Computed values

r²SCAN+rVV10 with HSE06 band edges predicts that a selenium vacancy in Ba$_{2}$OSe [Pmn2$_{1}$, #31] (remark: further charges may be stable) has a (2+/1+) double donor level above the valence band of 1.47 eV, a (2+/1+) double donor level below the conduction band of 1.43 eV, a (1+/0) donor level above the valence band of 2.59 eV and a (1+/0) donor level below the conduction band of 0.31 eV. hybrid DFT (HSE06) predicts that the (10-10) surface of La3CoAlS7 [P63] (ending in half a plane of Co over S, from the bulk band edges) has a valence band maximum below the vacuum level of 6.10 eV. DFT (r2SCAN) gives the (100) face of calcium gallate (CaGa$_{2}$O$_{4}$) [Pna2$_{1}$, #33] (top layer 3 O, then CaO, from the bulk band edges) a valence band maximum below the vacuum level of 6.73 eV. DFT (r2SCAN) predicts that the Sc$_{5}$As$_{4}$Te (011) surface [Immm, #71] (top layer half a layer of Te, then Sc) has a surface formation energy of 0.78 J m⁻². r²SCAN with HSE06 band edges predicts that Ti on Ta's site in Ba3CdTa2O9 [P-3m1] has a (1+/1-) transition level above the valence band of 1.18 eV and a (1+/1-) transition level below the conduction band of 3.91 eV. hybrid DFT (HSE06) gives the hydrogen interstitial in Na$_{2}$PbI$_{4}$ [Cmmm, #65] (remark: further charges may be stable) a (1+/1-) transition level above the valence band of 1.71 eV and a (1+/1-) transition level below the conduction band of 1.86 eV. r²SCAN with HSE06 band edges predicts that an aluminum antisite on the mercury site in AgHg$_{2}$AlS$_{4}$ [I$\bar{4}$2m, #121] has a (1+/0) donor level above the valence band of 1.56 eV and a (1+/0) donor level below the conduction band of 0.01 eV. hybrid DFT (HSE06) predicts that a complex of substitutional aluminum on the silicon site and substitutional aluminum on the silicon site in zircon (ZrSiO$_{4}$) (remark: the host may rearrange around Al_Si–Al_Si(+1)) has a (1+/0) donor level above the valence band of 0.42 eV and a (1+/0) donor level below the conduction band of 6.03 eV. DFT (r2SCAN) gives the (110) face of sodium triniobate (NaNb$_{3}$O$_{8}$) [Ibam, #72] (top layer O, then O and 2 O and, on the other side, top layer 2 O, then O and Na$_{2}$Nb$_{2}$) a surface energy averaged over both terminations of 1.10 J m⁻², a filled surface-state position with respect to the VB maximum of 0.44 eV and a half the trace of the mean surface stress tensor (tensile positive) of 2.7 N/m. r²SCAN+rVV10 with HSE06 band edges gives substitutional aluminum on the tin site in K$_{3}$Na$_{2}$SnP$_{3}$ [Cmce, #64] (at the allowed chemical potentials that minimize its formation energy) (remark: further charges may be stable) a defect formation energy E^f for a mid-gap Fermi level of 0.50 eV. hybrid DFT (HSE06) predicts that the Oᵢ defect in Sr₂CoTaO₆ [Fm-3m, cubic] (remark: further charges may be stable) has a (0/2-) transition level above the valence band of 3.23 eV and a (0/2-) transition level below the conduction band of 0.75 eV. r²SCAN+rVV10 predicts that the Tl$_{2}$Au$_{2}$P$_{2}$Se$_{6}$ (110) surface [C2/m, #12] (top layer Se, then Tl) has a mean tensile surface stress (τ$_{11}$ + τ$_{22}$)/2 of 0.1 N/m. r²SCAN with HSE06 band edges gives MgZn2S3 [Imm2] a p-type pinning energy E$_{pin}$(p) − E$_{VBM}$ of 0.00 eV and an n-type doping limit below the CBM of 0.14 eV. hybrid DFT (HSE06) predicts that W on Sb's site in SbO(AsO4) [P212121] (remark: further charges may be stable) has a (1+/0) donor level above the valence band of 3.35 eV and a (1+/0) donor level below the conduction band of 0.62 eV. hybrid DFT (HSE06) gives the SrGeWO$_{6}$ (0001) surface [P312, #149] (top layer half a layer of Sr, then 3 O, from the bulk band edges) a valence band maximum below the vacuum level of 5.60 eV. hybrid DFT (HSE06) gives the KNbS$_{2}$ (0001) surface [P6$_{3}$/mmc, #194] (top layer half a layer of K, then S, from the bulk band edges) a valence band maximum below the vacuum level of 1.93 eV. hybrid DFT (HSE06) gives a silicon vacancy in 2H-silicon carbide a (2-/3-) triple acceptor level above the valence band of 2.56 eV, a (2-/3-) triple acceptor level below the conduction band of 0.61 eV, a (3-/4-) transition level above the valence band of 3.04 eV and a (3-/4-) transition level below the conduction band of 0.12 eV. DFT (r2SCAN) gives the Ca$_{4}$V$_{2}$O$_{9}$ (0001) surface [P$\bar{3}$c1, #165] (top layer Ca, then 3 O) a surface formation energy of 0.72 J m⁻². r²SCAN with HSE06 band edges predicts that substitutional nitrogen on the tellurium site in Cu$_{2}$ZnSiTeS$_{3}$ [Cm, #8] has a (0/1-) acceptor level above the valence band of 0.11 eV and a (0/1-) acceptor level below the conduction band of 1.74 eV. DFT (r2SCAN) predicts that Ag migration by the interstitial mechanism in HfO2 [Pca21] (polar orthorhombic, charge +1) has an E$_{m}$ along [0 0 1] of 1.23 eV, an E$_{m}$ in the (0 1 0) plane (upper bound) of 1.35 eV and an upper-bound estimate of the three-dimensional migration energy barrier of 2.39 eV. r²SCAN+U predicts that the (010) face of cobalt orthoborate (Co$_{3}$(BO$_{3}$)$_{2}$) [Pnnm, #58] (top layer O, then half a layer of B, 2 O and 3 Co) has a surface formation energy of 1.30 J m⁻². r²SCAN with HSE06 band edges predicts that the copper interstitial in β-boron trioxide (remark: further charges may be stable) has a number of unpaired electrons in the +2 charge state of 1, a number of unpaired electrons in the +1 charge state of 0.00 and a number of unpaired electrons in the -1 charge state of 0.00. hybrid DFT (HSE06) predicts that vacancy-mediated chlorine diffusion on the oxygen sublattice in monoclinic zirconium dioxide [P2$_{1}$/c, #14] (1+ charge state) (remark: At the highest saddle the closed shell isn't the lowest electronic state) has a migration barrier in the (1 0 0) plane of 2.58 eV. DFT (r2SCAN) predicts that the (001) surface of IrIn3 [P42/mnm] (ending in In over IrIn) has a surface relaxation Δz of the outer In atoms (relative to the slab center, outward positive) of -0.09 Å. hybrid DFT (HSE06) gives substitutional bromine on the tellurium site in hexagonal gallium(II) telluride a (1+/1-) transition level above the valence band of 0.74 eV and a (1+/1-) transition level below the conduction band of 0.15 eV. DFT (r2SCAN) gives the K$_{3}$NaP$_{2}$O$_{6}$F$_{2}$ (0001) surface [P$\bar{3}$m1, #164] (top layer half a layer of K, then F) a mean tensile surface stress (τ$_{11}$ + τ$_{22}$)/2 of -0.2 N/m. r²SCAN+rVV10 predicts that K$_{2}$Pb$_{3}$(CO$_{3}$)$_{3}$F$_{2}$ [P6$_{3}$/mmc, #194] has a layer thickness d (between outermost atomic centres) of 9.32 Å, a strain ε of the layer when freed from the bulk of -0.7 %, a center-to-center distance between adjacent layers in the bulk of 11.50 Å and a d$_{min}$ (interlayer, atom to atom) of 2.99 Å. r²SCAN+rVV10 predicts that Ag$_{2}$HfTe$_{3}$ [P2$_{1}$/m, #11] has an exfoliation energy of 18.5 meV/Å², an E$_{exfoliation}$ of 77 meV per atom, a single-layer ionisation potential of 4.72 eV and a monolayer EA of 4.30 eV. r²SCAN with HSE06 band edges gives substitutional carbon on the oxygen site in lithium hafnate (Li$_{2}$HfO$_{3}$) [C2/c, #15] (Wyckoff position 8f (0.23, 0.42, 0.51), at the chemical potential limit most favorable to the defect) (remark: further charges may be stable) a defect formation energy at the valence band maximum (q = -2) of 11.49 eV. r²SCAN+rVV10 predicts that the AgBiP$_{2}$S$_{6}$ (10$\bar{1}$) surface [P$\bar{1}$, #2] (top layer S, then S, S, S and AgBi) has a surface formation energy of 0.36 J m⁻². hybrid DFT (HSE06) predicts that the (010) surface of Ni3(BO3)2 [Pnnm] (ending in O over half a plane of B, 2 O and 3 Ni, from the bulk band edges) has a valence band maximum below the vacuum level of 9.00 eV. hybrid DFT (HSE06) gives the (110) surface of defect chalcopyrite ZnGa2S4 [I-4] (ending in half a plane of GaS2 over ZnGaS2, from the bulk band edges) a CBM depth below vacuum of 3.91 eV.